{"formula": "α-cristobalite SiO2(101) with 4.9 single silanols per nm²", "case": "reaction O-Zr(NMe2)3* + N2H4 → O-Zr(NMe2)2(NHNH2)* + HNMe2 (co-reactant's ligand exchange; following O-H* + Zr(NMe2)4 → O-Zr(NMe2)3* + HNMe2; the grafted Zr is bonded to one O and one OH of the surface), 1.63 nm² cell", "xc": "RPBE//r2SCAN+rVV10", "remark": "not checked against measurements; the starting surface has a lower form", "initial-state adsorption energy ΔE_ads (negative if energetically favourable) [eV]": 0.01, "reaction energy at the best site found, after byproduct desorption and relative to the separated reactants [eV]": -0.44}